Relaxed structures from a DFT study of interstitial H near the interface of HfO2 on Ga-terminated GaAs(001)

They can include metastable forms and reference structures, such as a clean host or a free molecule. Learned potentials proposed many of the starting structures, and made any amorphous part.

A periodic cell (As40Ga48H3Hf38O87, charge -1), relaxed in r2SCAN:
216
Lattice="11.3358 0 0 0 11.3358 0 0.2078 -0.655 27.7449" pbc="T T T"
Ga 8.31 0.351 0.239
Ga 5.562 8.342 0.2
Ga 3.37 10.865 0.218
Ga 5.936 2.676 0.358
Ga 11.185 3.004 0.377
Ga 2.542 5.569 0.461
Ga 0.38 8.16 0.577
Ga 8.757 5.403 0.736
As 4.368 1.295 1.649
As 7.214 9.775 1.554
As 9.963 1.373 1.747
As 4.253 6.902 1.731
As 1.666 9.816 1.765
As 1.413 4.062 1.917
As 7.154 4.106 1.929
As 10.071 7.019 1.962
Ga 0.132 11.243 3.091
Ga 5.809 11.179 3.066
Ga 2.963 2.657 3.174
Ga 5.719 5.597 3.21
Ga 2.928 8.338 3.231
Ga 8.593 8.508 3.182
Ga 8.608 2.701 3.293
Ga 0.093 5.548 3.353
As 7.17 1.246 4.61
As 1.515 1.28 4.593
As 4.344 4.126 4.611
As 7.177 7.021 4.588
As 4.372 9.805 4.569
As 10.058 9.865 4.594
As 9.991 4.128 4.711
As 1.541 6.965 4.702
Ga 2.935 -0.143 6.011
Ga 8.622 -0.104 6.042
Ga 0.116 2.696 6.047
Ga 5.782 2.711 6.017
Ga 0.098 8.414 6.044
Ga 5.762 8.41 6.024
Ga 2.956 5.536 6.076
Ga 8.558 5.581 6.053
As 4.358 1.294 7.416
As 9.999 6.994 7.443
As 7.185 9.815 7.438
As 10.03 1.304 7.484
As 1.525 4.114 7.453
As 7.172 4.138 7.485
As 4.367 6.984 7.475
As 1.518 9.808 7.487
Ga 2.978 2.72 8.842
Ga 0.086 5.543 8.825
Ga 0.092 -0.115 8.922
Ga 5.773 -0.099 8.858
Ga 8.617 2.72 8.912
Ga 5.77 5.576 8.915
Ga 2.935 8.383 8.915
Ga 8.573 8.397 8.858
As 1.583 1.325 10.263
As 7.183 1.286 10.315
As 4.35 4.134 10.302
As 10.031 4.177 10.308
As 1.497 6.901 10.269
As 7.182 7.021 10.325
As 4.383 9.829 10.302
As 9.937 9.805 10.296
Ga 0.216 2.78 11.649
Ga 11.344 8.306 11.606
Ga 2.981 -0.071 11.717
Ga 5.783 2.73 11.716
Ga 2.911 5.511 11.748
Ga 8.608 5.612 11.728
Ga 8.491 -0.188 11.816
Ga 5.783 8.452 11.784
As 10.105 1.334 12.92
As 1.508 9.697 12.869
As 7.174 4.225 13.143
As 4.337 6.994 13.079
As 4.401 1.36 13.188
As 9.954 7.005 13.204
As 1.541 4.099 13.252
As 7.082 9.769 13.4
Ga 11.177 10.866 14.098
Ga 8.609 2.634 14.258
Ga 2.778 8.299 14.418
Ga 5.586 5.51 14.534
Ga 0.29 5.813 14.485
Ga 6.018 0.305 14.724
Ga 3.278 2.977 14.656
Ga 8.713 8.463 14.815
O 7.594 1.268 14.918
O 9.839 9.923 14.982
O 1.6 7.012 15.078
O 4.29 4.394 15.321
H 3.358 9.288 15.454
O 0.601 -0.165 15.753
O 9.058 2.971 16.044
O 3.133 1.983 16.152
O 11.157 5.372 16.23
O 5.917 6.113 16.246
O 5.854 0.798 16.523
O 8.178 7.829 16.5
O 10.8 8.049 16.567
O 5.446 9.092 16.884
Hf 7.861 1.454 17.034
Hf 10.514 10.155 16.993
Hf 1.686 0.895 17.051
O 0.785 2.738 17.148
O 8.799 -0.199 17.208
Hf 1.325 6.975 17.155
O 3.398 7.254 17.17
O 3.359 -0.24 17.259
Hf 10.427 3.813 17.288
Hf 4.195 5.251 17.278
O 2.172 5.121 17.643
Hf 6.367 7.587 17.617
O 1.6 8.988 17.75
Hf 3.71 9.245 17.898
Hf 4.588 1.384 18.005
Hf 9.653 7.37 18.067
O 11.391 0.279 18.204
O 4.067 3.464 18.264
O 9.264 5.309 18.3
O 6.588 2.034 18.619
O 9.2 2.33 18.559
O 5.276 6.054 18.75
O 10.303 9.19 18.811
Hf 1.98 3.533 18.882
O 0.177 6.916 18.908
O 2.492 1.519 18.985
O 7.845 7.824 19.075
O 11.27 3.853 19.197
O 4.988 -0.006 19.348
O 4.984 8.458 19.372
Hf 0.895 8.975 19.692
Hf 10.592 1.132 19.862
O 2.491 7.367 20.039
O 2.733 10.078 19.994
Hf 9.628 4.694 20.193
Hf 7.658 2.136 20.327
O 8.821 0.445 20.419
O 2.315 4.633 20.552
Hf 4.452 6.726 20.572
O 0.244 10.754 20.676
Hf 4.893 9.995 20.822
O 7.719 4.143 20.889
O 9.361 6.544 21.018
Hf 2.298 0.439 21.136
O 0.787 1.901 21.062
O 9.704 2.735 21.095
Hf 7.897 7.959 21.075
O 6.328 6.769 21.336
O 5.032 4.708 21.351
O 6.755 9.659 21.417
Hf 1.411 6.388 21.477
O 0.446 8.187 21.528
O 11.154 5.04 21.556
O 3.446 2.183 21.728
O 9.249 9.391 21.67
O 6.768 1.169 21.822
O 4.31 8.364 21.97
O 4.137 -0.071 22.154
Hf 8.095 -0.368 22.29
Hf 3.37 4.068 22.25
O 3.188 6.228 22.42
Hf 11.198 3.107 22.507
Hf 6.661 4.956 22.5
Hf 11.086 9.866 22.643
O 1.635 10.757 22.762
O 9.946 0.213 23.109
Hf 10.049 6.309 23.102
O 7.96 6.561 23.129
O 1.586 3.903 23.209
Hf 4.663 1.468 23.412
O 6.197 3.065 23.508
O 0.69 6.454 23.518
O 9.891 4.302 23.604
O 10.146 8.339 23.75
Hf 4.127 7.7 23.859
O 0.393 1.934 24.022
O 5.482 5.809 23.993
O 3.84 3.476 24.221
O 7.726 10.351 24.152
O 2.987 1.139 24.546
O 6.034 8.155 24.498
O 4.33 9.857 24.476
O 2.278 8.335 24.563
Hf 2.395 10.426 24.735
O 5.9 0.761 24.845
O 11.487 10.248 24.784
O 9.133 2.17 25.049
O 7.57 4.568 24.98
Hf 10.542 0.734 25.125
Hf 1.868 2.987 25.099
Hf 7.34 6.694 25.135
O 9.527 6.357 25.224
Hf 7.139 2.447 25.283
O 3.33 6.169 25.262
Hf 6.172 9.996 25.322
Hf 1.371 6.556 25.426
O 0.561 4.591 25.578
Hf 4.755 4.737 25.645
Hf 9.887 8.819 25.632
Hf 9.602 4.292 25.677
O 7.961 8.418 26.14
O 0.549 1.757 26.446
O 9.612 10.7 26.503
O 5.709 3.107 26.615
O 11.388 7.897 26.56
O 3.112 3.929 26.667
O 5.929 6.291 26.651
O 2.447 10.636 26.666
H 8.176 3.295 26.75
O 7.239 0.797 27.172
H 8.457 5.496 27.166
O 5.094 9.29 27.181
O 1.765 6.315 27.545
O 10.298 3.76 27.618

A periodic cell (As40Ga48H3Hf38O87, charge -1), relaxed in r2SCAN:
216
Lattice="11.3358 0 0 0 11.3358 0 0.2078 -0.655 27.7449" pbc="T T T"
Ga 3.308 10.815 0.204
Ga 8.214 11.234 0.183
Ga 6.037 2.8 0.315
Ga 5.368 8.224 0.284
Ga 10.994 2.98 0.39
Ga 2.463 5.477 0.465
Ga 0.423 8.153 0.611
Ga 8.691 5.582 0.787
As 4.461 1.285 1.533
As 7.141 9.531 1.648
As 9.774 1.269 1.664
As 4.134 6.795 1.813
As 1.63 9.848 1.801
As 1.319 3.97 1.898
As 7.124 4.212 1.977
As 10.145 7.01 2.036
Ga 5.81 11.132 3.027
Ga 2.98 2.579 3.087
Ga 0.024 11.25 3.069
Ga 8.538 2.68 3.248
Ga 5.655 5.585 3.293
Ga 2.871 8.329 3.256
Ga 8.563 8.394 3.265
Ga 0.107 5.49 3.393
As 1.485 1.256 4.546
As 7.129 1.224 4.598
As 4.278 4.07 4.617
As 4.35 9.791 4.561
As 10.01 9.842 4.605
As 9.951 4.079 4.697
As 1.516 6.943 4.739
As 7.137 6.965 4.672
Ga 8.59 -0.107 6.038
Ga 0.103 2.674 6.023
Ga 5.736 2.673 6.01
Ga 5.737 8.413 6.042
Ga 2.89 11.169 5.985
Ga 2.937 5.512 6.092
Ga 8.53 5.517 6.079
Ga 0.057 8.399 6.052
As 4.311 1.267 7.41
As 9.964 6.968 7.442
As 7.158 9.819 7.447
As 10.014 1.294 7.476
As 1.492 4.096 7.454
As 7.131 4.093 7.497
As 4.348 6.97 7.483
As 1.487 9.793 7.485
Ga 2.951 2.707 8.836
Ga 11.397 5.534 8.819
Ga 8.55 8.388 8.847
Ga 0.071 -0.119 8.915
Ga 5.738 -0.103 8.853
Ga 8.598 2.703 8.908
Ga 5.75 5.562 8.918
Ga 2.911 8.373 8.906
As 1.56 1.322 10.268
As 7.152 1.284 10.306
As 4.316 4.127 10.302
As 10.012 4.171 10.304
As 1.477 6.892 10.26
As 7.168 7.013 10.32
As 4.353 9.826 10.296
As 9.916 9.8 10.284
Ga 0.204 2.792 11.649
Ga 11.335 8.309 11.582
Ga 2.961 -0.069 11.717
Ga 5.763 2.734 11.707
Ga 2.879 5.506 11.748
Ga 8.602 5.613 11.722
Ga 8.47 -0.18 11.787
Ga 5.763 8.45 11.753
As 10.084 1.343 12.896
As 1.488 9.695 12.866
As 7.165 4.224 13.131
As 4.326 6.992 13.052
As 4.372 1.381 13.193
As 9.955 7.021 13.186
As 1.504 4.118 13.281
As 7.043 9.798 13.359
Ga 11.162 10.888 14.074
Ga 8.604 2.64 14.25
Ga 2.788 8.307 14.391
Ga 5.581 5.516 14.503
Ga 0.268 5.856 14.526
Ga 6.007 0.338 14.706
Ga 3.27 3.019 14.663
Ga 8.69 8.517 14.713
O 7.603 1.266 14.915
O 9.803 9.977 14.962
O 1.653 6.987 15.088
O 4.299 4.42 15.333
H 3.378 9.289 15.427
O 0.576 -0.111 15.732
O 9.047 2.998 16.039
O 3.135 2.055 16.184
O 5.942 6.135 16.207
O 11.087 5.475 16.286
O 8.221 7.827 16.39
O 5.833 0.865 16.5
O 10.913 8.145 16.498
O 5.49 9.161 16.867
Hf 1.665 0.946 17.027
Hf 7.841 1.483 17.028
Hf 10.485 10.21 16.965
O 0.776 2.797 17.124
O 3.337 -0.19 17.2
O 8.759 -0.175 17.219
Hf 1.421 7.043 17.153
O 3.484 7.305 17.196
Hf 10.408 3.841 17.295
Hf 4.242 5.291 17.292
Hf 6.398 7.618 17.534
O 2.209 5.167 17.634
O 1.686 9.024 17.78
Hf 9.734 7.35 17.895
Hf 3.779 9.349 17.922
Hf 4.565 1.425 17.977
O 11.372 0.322 18.181
O 4.088 3.508 18.289
O 9.267 5.339 18.317
O 6.569 2.026 18.638
O 9.187 2.363 18.553
O 5.354 6.107 18.74
O 10.307 9.183 18.752
Hf 1.992 3.583 18.872
O 0.216 6.961 18.872
O 7.932 7.847 18.916
O 2.484 1.557 18.96
O 4.936 -0.074 19.243
O 11.276 3.881 19.196
O 5.049 8.501 19.382
Hf 0.894 8.996 19.675
Hf 10.6 1.174 19.852
O 2.741 10.096 20.019
O 2.562 7.378 20.063
Hf 9.643 4.749 20.209
Hf 7.665 2.174 20.319
O 8.834 0.499 20.43
O 2.302 4.641 20.572
Hf 4.531 6.81 20.586
O 0.243 10.782 20.652
O 7.732 4.176 20.836
Hf 4.914 10.027 20.824
Hf 7.972 8.109 20.86
O 0.817 1.917 21.045
Hf 2.324 0.468 21.123
O 9.74 2.786 21.084
O 9.283 6.574 21.121
O 5.062 4.831 21.296
O 6.811 9.748 21.298
O 6.477 6.888 21.358
Hf 1.473 6.429 21.509
O 0.479 8.218 21.522
O 11.177 5.117 21.552
O 9.284 9.458 21.633
O 3.526 2.235 21.667
O 6.743 1.204 21.818
O 4.425 8.401 22.013
O 4.154 -0.033 22.144
Hf 3.436 4.118 22.227
Hf 8.101 -0.328 22.304
Hf 6.713 5.064 22.436
O 3.248 6.267 22.442
Hf 11.28 3.144 22.465
Hf 11.104 9.908 22.63
O 1.651 -0.534 22.741
O 9.932 0.244 23.146
Hf 10.069 6.337 23.114
O 1.664 3.903 23.21
Hf 4.735 1.511 23.354
O 8.011 6.351 23.387
O 6.404 3.196 23.474
O 0.727 6.454 23.533
O 9.921 4.259 23.55
O 10.164 8.347 23.711
Hf 4.219 7.75 23.938
O 0.357 1.992 24.036
O 5.563 5.732 24.041
O 7.706 10.28 24.093
O 3.941 3.458 24.17
O 3.026 1.16 24.489
O 4.372 9.873 24.484
O 2.314 8.358 24.551
O 0.194 10.269 24.746
Hf 2.445 10.441 24.721
O 5.992 0.86 24.768
O 6.064 8.067 24.754
Hf 1.953 2.937 25.071
Hf 10.554 0.729 25.17
Hf 7.151 2.54 25.233
O 9.136 2.176 25.288
O 3.361 6.219 25.274
O 9.749 6.296 25.291
Hf 1.416 6.615 25.429
Hf 7.432 6.61 25.355
Hf 6.245 10.037 25.387
O 7.818 4.479 25.498
Hf 9.927 4.278 25.587
O 0.651 4.589 25.569
Hf 10.005 8.804 25.623
Hf 4.737 4.779 25.674
O 8.171 8.309 26.202
O 0.495 1.817 26.459
O 5.686 3.147 26.548
O 9.687 10.649 26.506
O 2.431 -0.621 26.636
O 3.085 3.894 26.634
O 11.518 7.961 26.581
O 5.889 6.189 26.739
O 6.872 -0.446 27.058
O 4.755 8.987 27.202
H 7.599 1.775 27.272
H 8.286 5.915 27.485
O 1.748 6.263 27.546
O 10.031 3.726 27.593

A periodic cell (As40Ga48H3Hf38O87, charge -1), relaxed in r2SCAN:
216
Lattice="11.3358 0 0 0 11.3358 0 0.2078 -0.655 27.7449" pbc="T T T"
Ga 3.343 10.811 0.205
Ga 5.476 8.269 0.326
Ga 10.987 2.908 0.418
Ga 5.871 2.967 0.476
Ga 2.452 5.502 0.484
Ga 0.415 8.171 0.619
Ga 8.697 5.58 0.782
As 9.747 1.157 1.613
As 4.434 1.28 1.577
As 7.216 9.621 1.597
As 4.152 6.817 1.788
As 1.659 9.846 1.805
As 1.304 3.978 1.889
As 10.143 7.007 2.036
As 7.16 4.246 2.06
Ga 5.848 11.098 3.034
Ga 0.028 -0.052 3.051
Ga 2.943 2.596 3.115
Ga 8.621 2.615 3.222
Ga 8.536 8.414 3.244
Ga 5.646 5.625 3.323
Ga 2.888 8.324 3.261
Ga 0.101 5.486 3.4
As 1.49 1.243 4.568
As 7.15 1.221 4.589
As 4.284 4.071 4.619
As 4.36 9.787 4.571
As 10.031 9.83 4.586
As 9.953 4.068 4.703
As 1.523 6.937 4.737
As 7.151 6.975 4.692
Ga 8.607 -0.125 6.022
Ga 0.107 2.667 6.03
Ga 5.751 2.663 6.002
Ga 0.061 8.393 6.046
Ga 2.903 11.159 5.996
Ga 2.938 5.506 6.096
Ga 8.531 5.504 6.084
Ga 5.743 8.412 6.055
As 4.327 1.26 7.413
As 9.974 6.956 7.442
As 7.174 9.814 7.449
As 10.02 1.278 7.476
As 1.5 4.085 7.459
As 7.136 4.078 7.502
As 4.354 6.959 7.487
As 1.495 9.778 7.488
Ga 2.961 2.696 8.837
Ga 0.068 5.522 8.82
Ga 8.559 8.375 8.846
Ga 0.078 -0.136 8.913
Ga 5.754 -0.114 8.854
Ga 8.604 2.683 8.906
Ga 5.754 5.547 8.919
Ga 2.917 8.358 8.909
As 1.57 1.304 10.265
As 7.165 1.265 10.314
As 4.326 4.11 10.31
As 10.018 4.152 10.3
As 1.486 6.875 10.264
As 7.172 7.001 10.318
As 4.367 9.81 10.296
As 9.926 9.783 10.288
Ga 0.208 2.769 11.641
Ga 11.344 8.29 11.582
Ga 2.976 -0.086 11.71
Ga 5.771 2.708 11.709
Ga 8.604 5.596 11.708
Ga 8.481 -0.201 11.793
Ga 2.889 5.491 11.752
Ga 5.773 8.436 11.761
As 10.095 1.321 12.902
As 1.503 9.681 12.858
As 7.172 4.206 13.121
As 4.333 6.98 13.067
As 4.388 1.347 13.199
As 9.96 6.992 13.176
As 1.516 4.084 13.272
As 7.059 9.779 13.37
Ga 11.191 10.876 14.078
Ga 8.611 2.627 14.24
Ga 2.775 8.285 14.393
Ga 5.58 5.475 14.492
Ga 0.271 5.813 14.498
Ga 6.01 0.302 14.734
Ga 3.271 2.973 14.659
Ga 8.714 8.492 14.705
O 7.583 1.276 14.916
O 9.837 9.945 14.957
O 1.633 6.966 15.068
O 4.293 4.382 15.328
H 3.318 9.27 15.464
O 0.617 -0.149 15.739
O 9.074 2.973 16.026
O 3.155 1.996 16.177
O 5.949 6.076 16.202
O 11.126 5.424 16.272
O 8.222 7.79 16.376
O 5.867 0.784 16.545
O 10.888 8.091 16.494
O 5.475 9.088 16.81
Hf 1.707 0.898 17.05
Hf 7.873 1.459 17.015
Hf 10.516 10.169 16.959
Hf 1.379 6.971 17.134
O 3.446 7.238 17.139
O 8.799 -0.201 17.202
O 0.791 2.74 17.151
O 3.387 -0.234 17.294
Hf 10.432 3.801 17.293
Hf 4.237 5.247 17.28
Hf 6.417 7.575 17.493
O 2.208 5.12 17.643
O 1.653 8.968 17.757
Hf 3.744 9.226 17.84
Hf 9.721 7.325 17.91
Hf 4.602 1.424 18.014
O 11.41 0.262 18.193
O 4.099 3.484 18.296
O 9.263 5.306 18.3
O 9.237 2.325 18.535
O 6.621 2.064 18.6
O 5.336 6.113 18.72
O 10.309 9.151 18.753
Hf 1.991 3.552 18.898
O 0.2 6.918 18.871
O 7.915 7.823 18.908
O 2.495 1.542 18.981
O 11.288 3.884 19.197
O 5.01 8.525 19.342
O 4.954 0.149 19.465
Hf 0.897 8.972 19.671
Hf 10.615 1.136 19.841
O 2.55 7.346 20.048
O 2.746 10.08 20.011
Hf 9.639 4.729 20.196
Hf 7.681 2.145 20.311
O 8.844 0.463 20.401
O 2.31 4.6 20.603
Hf 4.523 6.795 20.566
O 0.238 10.747 20.656
O 7.731 4.145 20.839
Hf 4.893 10.029 20.813
Hf 7.955 8.082 20.852
O 0.83 1.896 21.032
Hf 2.353 0.459 21.118
O 9.749 2.761 21.07
O 9.273 6.55 21.104
O 6.803 9.729 21.244
O 5.045 4.814 21.277
O 6.459 6.859 21.348
O 11.172 5.11 21.535
Hf 1.467 6.395 21.505
O 0.473 8.186 21.517
O 9.28 9.407 21.627
O 3.524 2.205 21.736
O 6.792 1.196 21.829
O 4.404 8.379 21.988
O 4.158 -0.074 22.205
Hf 8.097 -0.359 22.267
Hf 3.455 4.095 22.273
Hf 11.299 3.147 22.439
Hf 6.692 5.021 22.423
O 3.244 6.251 22.441
Hf 11.107 9.88 22.622
O 1.645 10.79 22.731
O 9.917 0.193 23.137
Hf 10.055 6.336 23.103
O 1.664 3.926 23.223
Hf 4.709 1.464 23.427
O 7.989 6.315 23.36
O 6.343 3.142 23.481
O 9.936 4.265 23.531
O 0.708 6.436 23.531
O 10.152 8.345 23.737
Hf 4.162 7.698 23.891
O 0.379 1.988 23.996
O 5.532 5.666 24.032
O 7.589 10.264 24.033
O 3.913 3.428 24.225
O 3 1.132 24.535
O 2.278 8.336 24.533
O 4.346 9.815 24.478
O 6.032 8.002 24.652
Hf 2.414 10.419 24.719
O 0.206 10.264 24.75
O 5.95 0.817 24.9
Hf 10.556 0.74 25.124
Hf 1.933 2.94 25.09
O 9.139 2.2 25.158
Hf 7.141 2.511 25.238
O 3.325 6.199 25.263
O 9.705 6.275 25.282
Hf 7.422 6.574 25.327
Hf 6.189 9.893 25.342
Hf 1.379 6.615 25.435
O 7.794 4.457 25.486
Hf 9.909 4.255 25.562
O 0.622 4.585 25.591
Hf 9.971 8.847 25.635
Hf 4.717 4.781 25.706
O 8.092 8.339 26.115
O 9.588 -0.61 26.377
O 0.479 1.82 26.444
O 5.694 3.163 26.598
O 11.468 7.967 26.589
O 2.443 10.649 26.638
O 3.069 3.897 26.659
O 5.88 6.224 26.724
O 4.936 9.105 27.193
O 7.674 1.637 27.298
Ga 7.915 -0.534 27.41
H 8.277 5.898 27.471
O 1.736 6.28 27.54
H 8.455 2.155 27.578
O 9.917 3.605 27.573

A periodic cell (As40Ga48H3Hf38O87, charge -1), relaxed in r2SCAN:
216
Lattice="11.3358 0 0 0 11.3358 0 0.2078 -0.655 27.7449" pbc="T T T"
Ga 3.381 10.841 0.209
Ga 5.554 8.322 0.281
Ga 5.881 2.788 0.436
Ga 11.057 3.006 0.391
Ga 2.412 5.633 0.45
Ga 0.196 8.381 0.511
Ga 9.444 10.502 0.593
Ga 8.729 5.574 0.79
As 4.379 1.286 1.639
As 7.209 9.696 1.634
As 4.2 6.868 1.739
As 9.969 1.299 1.773
As 1.696 9.819 1.774
As 1.354 4.054 1.887
As 7.184 4.153 1.955
As 10.15 7.025 2.034
Ga 0.205 -0.048 3.128
Ga 2.942 2.652 3.144
Ga 5.815 11.143 3.069
Ga 5.69 5.588 3.228
Ga 2.92 8.326 3.239
Ga 8.553 8.419 3.237
Ga 8.594 2.655 3.28
Ga 0.105 5.515 3.393
As 7.159 1.224 4.615
As 1.559 1.289 4.642
As 4.321 4.107 4.61
As 7.156 6.965 4.648
As 4.365 9.789 4.588
As 10.066 9.851 4.571
As 9.979 4.088 4.718
As 1.546 6.953 4.725
Ga 8.639 -0.125 6.026
Ga 5.77 2.691 6.011
Ga 0.086 8.411 6.037
Ga 5.758 8.399 6.041
Ga 2.951 11.175 6.039
Ga 0.116 2.685 6.061
Ga 2.959 5.529 6.088
Ga 8.551 5.533 6.075
As 4.364 1.283 7.434
As 9.994 6.978 7.438
As 7.193 9.809 7.436
As 10.029 1.287 7.489
As 1.524 4.107 7.462
As 7.157 4.107 7.501
As 4.367 6.972 7.492
As 1.509 9.795 7.495
Ga 2.976 2.712 8.844
Ga 0.083 5.539 8.819
Ga 8.575 8.386 8.848
Ga 0.089 -0.127 8.923
Ga 5.784 -0.11 8.855
Ga 8.614 2.701 8.91
Ga 5.766 5.561 8.922
Ga 2.929 8.373 8.912
As 1.58 1.318 10.265
As 7.18 1.277 10.317
As 4.339 4.126 10.313
As 10.03 4.169 10.299
As 1.495 6.891 10.267
As 7.183 7.014 10.319
As 4.381 9.823 10.294
As 9.935 9.795 10.296
Ga 0.214 2.78 11.64
Ga 11.348 8.3 11.589
Ga 2.983 -0.076 11.708
Ga 5.777 2.719 11.71
Ga 8.61 5.606 11.71
Ga 8.491 -0.19 11.799
Ga 2.898 5.504 11.752
Ga 5.779 8.444 11.762
As 10.103 1.334 12.905
As 1.509 9.692 12.859
As 7.175 4.218 13.123
As 4.335 6.992 13.069
As 4.389 1.358 13.191
As 9.96 7.003 13.182
As 1.523 4.097 13.265
As 7.065 9.783 13.37
Ga 11.187 10.878 14.076
Ga 8.608 2.633 14.238
Ga 2.776 8.295 14.4
Ga 5.58 5.489 14.498
Ga 0.274 5.819 14.493
Ga 6.008 0.307 14.718
Ga 3.27 2.981 14.654
Ga 8.708 8.492 14.724
O 7.583 1.276 14.906
O 9.833 9.948 14.954
O 1.623 6.984 15.07
O 4.292 4.389 15.323
H 3.324 9.279 15.464
O 0.605 -0.147 15.738
O 9.058 2.98 16.026
O 3.139 2.007 16.171
O 5.933 6.096 16.208
O 11.125 5.418 16.258
O 8.2 7.81 16.398
O 5.851 0.799 16.523
O 10.859 8.089 16.505
O 5.456 9.105 16.823
Hf 1.686 0.909 17.044
Hf 7.857 1.462 17.008
Hf 10.504 10.175 16.959
O 0.777 2.753 17.144
Hf 1.36 6.982 17.137
O 8.785 -0.196 17.195
O 3.43 7.252 17.153
O 3.362 -0.225 17.268
Hf 10.416 3.815 17.286
Hf 4.22 5.254 17.275
Hf 6.389 7.592 17.515
O 2.191 5.129 17.637
O 1.632 8.98 17.752
Hf 9.694 7.348 17.938
Hf 3.726 9.248 17.855
Hf 4.585 1.42 17.996
O 11.389 0.279 18.187
O 4.078 3.486 18.287
O 9.248 5.318 18.295
O 9.21 2.328 18.534
O 6.596 2.062 18.591
O 5.317 6.102 18.722
O 10.297 9.169 18.759
Hf 1.974 3.555 18.885
O 0.181 6.925 18.874
O 7.885 7.849 18.936
O 2.479 1.542 18.975
O 11.265 3.884 19.191
O 5.003 8.511 19.343
O 4.961 0.088 19.398
Hf 0.883 8.976 19.672
Hf 10.592 1.142 19.84
O 2.52 7.354 20.045
O 2.731 10.084 19.994
Hf 9.62 4.731 20.19
Hf 7.662 2.145 20.297
O 8.824 0.463 20.407
O 2.282 4.618 20.583
Hf 4.493 6.782 20.555
O 0.227 10.756 20.652
O 7.708 4.146 20.83
Hf 4.877 10.027 20.808
Hf 7.918 8.072 20.887
O 0.797 1.901 21.038
Hf 2.312 0.455 21.112
O 9.718 2.764 21.066
O 9.27 6.566 21.081
O 5.014 4.789 21.285
O 6.418 6.836 21.344
O 6.763 9.713 21.336
O 11.144 5.1 21.539
Hf 1.433 6.403 21.503
O 0.446 8.196 21.515
O 9.251 9.429 21.622
O 3.481 2.204 21.705
O 6.762 1.193 21.805
O 4.357 8.375 21.956
O 4.125 -0.071 22.181
Hf 8.083 -0.345 22.282
Hf 3.401 4.086 22.251
Hf 6.659 4.984 22.422
O 3.216 6.24 22.438
Hf 11.248 3.135 22.456
Hf 11.077 9.889 22.626
O 1.623 10.784 22.729
O 9.912 0.231 23.13
Hf 10.028 6.339 23.095
O 1.623 3.915 23.212
O 7.962 6.304 23.302
Hf 4.679 1.476 23.399
O 6.31 3.105 23.501
O 9.896 4.265 23.544
O 0.674 6.443 23.52
O 10.099 8.348 23.718
Hf 4.15 7.69 23.855
O 0.331 2.003 24.029
O 5.544 5.675 24.047
O 7.702 10.306 24.107
O 3.882 3.453 24.217
O 2.973 1.138 24.52
O 6.055 8.045 24.524
O 2.282 8.336 24.47
O 4.362 9.797 24.473
O 11.506 10.273 24.744
Hf 2.414 10.404 24.697
O 5.904 0.748 24.8
Hf 1.901 2.952 25.088
Hf 10.527 0.732 25.159
O 9.109 2.201 25.266
Hf 7.104 2.44 25.269
O 3.363 6.232 25.285
O 9.595 6.3 25.272
Hf 7.384 6.575 25.266
Hf 6.209 9.873 25.318
Hf 1.389 6.598 25.42
O 7.728 4.435 25.47
Hf 9.838 4.277 25.578
O 0.584 4.593 25.571
Hf 9.879 8.874 25.616
Hf 4.719 4.767 25.71
O 7.958 8.391 26.101
O 11.48 7.958 26.384
O 9.565 -0.59 26.454
O 0.507 1.794 26.457
O 5.69 3.122 26.622
O 2.481 10.604 26.621
O 3.043 3.954 26.655
O 5.879 6.27 26.699
O 7.235 1.089 27.067
O 5.12 9.265 27.192
H 8.087 0.752 27.377
H 8.278 5.86 27.471
O 1.638 6.377 27.544
O 10.025 3.688 27.574
